{"formula": "low-density non-crystalline InGaZnO4 (mass density 4.75 g/cm³)", "case": "O atom (bonded to 2 In and 1 Ga; 3.57 Å from the defect) at an O vacancy holding two H (charge +2; as one H on metal and a hydroxyl; the missing O was bonded to 1 In, 1 Ga and 1 Zn; nearest metals Ga at 1.8 Å, In at 2.1 Å, Zn at 2.6 Å, Ga at 3.1 Å and Zn at 3.8 Å)", "xc": "DFT (r2SCAN)", "remark": "not checked against measurements; a learned potential made the glass; without the cell's charged background, about 0.2 eV higher per unit of positive charge; with the core hole its sign may differ", "O 1s XPS binding energy shift (initial-state approximation) referenced to the mean of all O sites in the defect-free film [eV]": 0.59, "initial-state oxygen 1s core-electron binding energy minus that of the same atom without the defect [eV]": 0.38}